Simulation summary

Task: estimate the r²SCAN result for Zr6Ni16Ga7 [No. 225].
Answer: EFG tensor eigenvalue Vzz for Zr 4.85 ×10²¹ V/m², ηQ(Zr) 0.00, magnitude of e²qQ/h at the Zr site 20.6 MHz and highest zero-field quadrupole resonance frequency of the Zr nuclei 6.19 MHz